Ca3SbN in Pm-3m / DFT (r2SCAN) / frequency of the highest polar LO mode: 428 cm⁻¹
monoclinic Cu2MgSiTeSe3 in Cm, 600 K / DFT (r2SCAN) / cubic-to-harmonic force ratio in percent at classical thermal displacements: 30 / four-phonon percentage of the total scattering rate of heat-carrying phonons: 25 / percent of lattice heat conduction due to interband phonon tunneling: 8
rhombohedral SrNbF6 in R-3m / DFT (r2SCAN) / calculated bandgap energy: 0.73 eV
orthorhombic NbW5 in Cmmm / DFT (r2SCAN) / Drude plasma energy: 6.9 eV / root-mean-square Fermi velocity: 0.89 ×10⁶ m/s / Fermi-level density of states g(EF) summed over spin: 0.36 per eV per atom / Eliashberg coupling constant λ: 0.20 / transport e-ph coupling strength (λtr): 0.21 / energy below which phonons contribute 50% of the transport coupling constant λtr: 21 meV
rhombohedral barium zirconium borate in R-3c, 300 K / DFT (r2SCAN) / a-axis lattice thermal conductivity of a single 100 nm grain: 2.0 W/mK / lattice contribution to the thermal conductivity along b within one grain of size 100 nm: 2.0 W/mK / lattice thermal conductivity along the c axis within a single 100 nm grain: 1.2 W/mK
monoclinic Ba3Ga2Sb4 in C2/m, holes / r2SCAN+SOC (remark: The undoped crystal's own electrons and holes change the coefficient by 10 μV/K or more up to 10²⁰ per cm³ at 300 K, up to 10²¹ at 600 K and up to 10²¹ at 900 K, and the second set's often at heavier doping and lower temperature too. Those values, of which some even have their sign reversed, hang on the overlap, and on giving electrons and holes the same relaxation time. r2SCAN can close a real gap. HSE06 gives these bands no gap) / S at carrier concentration 1e+18 cm⁻³ and T = 900 K: 2 μV K⁻¹ / S at carrier concentration 1e+19 cm⁻³ and T = 900 K: 3 μV K⁻¹ / S at carrier concentration 1e+20 cm⁻³ and T = 900 K: 8 μV K⁻¹ / S at carrier concentration 1e+21 cm⁻³ and T = 900 K: 40 μV K⁻¹
orthorhombic CoRu in Pmma, 300 K / DFT (r2SCAN) / phonon frequency below which 50% of the heat is carried: 150 cm⁻¹ / phonon frequency below which 90% of the heat is carried: 212 cm⁻¹
hexagonal Gd3WO6(BO3) in P63 / DFT (r2SCAN) / Gd RMS displacement per axis at 0 K: 0.031 Å / W RMS displacement per axis at 0 K: 0.026 Å / B RMS displacement per axis at 0 K: 0.051 Å / O RMS displacement per axis at 0 K: 0.056 Å
monoclinic calcium gallate / DFT (r2SCAN) / ΔE_hull: 1 meV per atom / cohesive energy per atom: 5.19 eV/atom / ρ_calc: 4.37 g/cm³
monoclinic PdGeSeS2 in C2/m / r2SCAN+rVV10 / square root of the a-axis mean-square displacement of Se at 298 K: 0.137 Å / rms displacement of Se along the b axis at 298 K: 0.091 Å / r.m.s. amplitude of thermal vibration of Se along the c-axis at T = 298 K: 0.106 Å / square root of the a-axis mean-square displacement of S at 298 K: 0.152 Å / rms displacement of S along the b axis at 298 K: 0.090 Å / r.m.s. amplitude of thermal vibration of S along the c-axis at T = 298 K: 0.113 Å
monoclinic LiBaB3S6 in Cc / DFT (r2SCAN) (remark: signs depend on the cell's orientation) / Pockels tensor component r62: -1.89 pm/V / Pockels tensor component r21: -1.71 pm/V / Pockels tensor component r11: 1.12 pm/V / Pockels tensor component r42: 0.69 pm/V / Pockels tensor component r33: -0.67 pm/V / Pockels tensor component r23: 0.62 pm/V
hexagonal Ti2Sn in P63/mmc, 600 K / DFT (r2SCAN) (remark: metallic, and in good metals electrons carry most of the heat; the lattice part leaves out scattering by electrons, so may be too high) / κL: 6.1 W/mK / kL (no isotope scattering): 6.3 W/mK / lattice thermal conductivity κL for 100 nm grains: 4.8 W/mK / thermal diffusivity α (lattice only): 2.7 mm²/s / constant-volume heat capacity: 2.23 MJ/(m³ K) / heat-capacity-weighted anharmonic linewidth (% of frequency): 1.8
AgZn2GaS4 in I-42m / DFT (r2SCAN) / vibrational contribution to the free energy at 50 K: 37 meV per atom / vibrational contribution to the free energy at 100 K: 33 meV per atom / vibrational contribution to the free energy at 200 K: 15 meV per atom / vibrational contribution to the free energy at 298 K: -12 meV per atom / vibrational contribution to the free energy at 600 K: -140 meV per atom / vibrational contribution to the free energy at 1000 K: -367 meV per atom
rhombohedral perovskite cesium germanium tribromide / r2SCAN and r2SCAN+rVV10 / static k value: 13.8
monoclinic Pb2WO5 in C2/m, electrons / r2SCAN+SOC / S at carrier concentration 1e+18 cm⁻³ and T = 600 K: -616 μV K⁻¹ / S at carrier concentration 1e+19 cm⁻³ and T = 600 K: -418 μV K⁻¹ / S at carrier concentration 1e+20 cm⁻³ and T = 600 K: -224 μV K⁻¹ / S at carrier concentration 1e+21 cm⁻³ and T = 600 K: -56 μV K⁻¹
orthorhombic KIn(SeO3)2 in Pnma / DFT (r2SCAN) / high-frequency edge of the phonon DOS: 867 cm⁻¹ / highest zone-center longitudinal optical phonon frequency: 867 cm⁻¹ / arithmetic mean of the phonon frequencies: 334 cm⁻¹ / Debye temperature from the first moment of the phonon density of states: 641 K / maximum phonon gap: 160 cm⁻¹ / zero-point energy (ZPE): 62.2 meV per atom
orthorhombic Cs2Li14Pb3O14 in Immm / DFT (r2SCAN) / frequency of the highest polar LO mode: 679 cm⁻¹
tetragonal ordered BeSn0.5Ge0.5P2 in I-4 / DFT (r2SCAN) / frequency of the highest polar LO mode: 609 cm⁻¹
rhombohedral BTe in R-3m / HSE06+SOC / intrinsic charge-carrier density (ni, 900 K): 7.4e+14 cm⁻³
CsDyZnTe3 in Cmcm, at 300 K / r2SCAN+rVV10 / median mean free path Λ of thermal energy carriers: 16 nm / v_median of heat-carrying phonons: 1.3 km s⁻¹ / median τph (heat carriers): 12 ps
rhombohedral ZnMnTi2O6 in R3, 600 K / r2SCAN+U / κL,a: 3.4 W/mK / lattice thermal conductivity κl in the b direction: 3.4 W/mK / c-axis lattice thermal conductivity: 2.6 W/mK
tetragonal strontium cobalt vanadate in I41cd, 300 K / r2SCAN+U / median mean free path Λ of thermal energy carriers: 13 nm / v_median of heat-carrying phonons: 2.7 km s⁻¹ / median τph (heat carriers): 5.3 ps
alpha-ruthenium tetraphosphide, holes / HSE06+SOC / S at carrier concentration 1e+18 cm⁻³ and T = 900 K: 730 μV K⁻¹ / S at carrier concentration 1e+19 cm⁻³ and T = 900 K: 534 μV K⁻¹ / S at carrier concentration 1e+20 cm⁻³ and T = 900 K: 337 μV K⁻¹ / S at carrier concentration 1e+21 cm⁻³ and T = 900 K: 152 μV K⁻¹
triclinic InTiF6 in P-1 / r2SCAN+U / average In vibrational frequency ωav: 181 cm⁻¹ / average Ti vibrational frequency ωav: 320 cm⁻¹ / average F vibrational frequency ωav: 280 cm⁻¹